DFT results

PET-OMat-S (machine-learned potential) run on orthorhombic HfZrSi2(010) surface (Pmc21), slab thickness = 10.5 Å finished: surface energy = 2.14 J/m2
HSE run on rhombohedral Al2NP (R3m), N_i^{0} defect, 28-atom simulation cell finished: calculated largest gap near E_F = 0.691 eV, calculated gap between the highest occupied and lowest unoccupied levels = 0.000 eV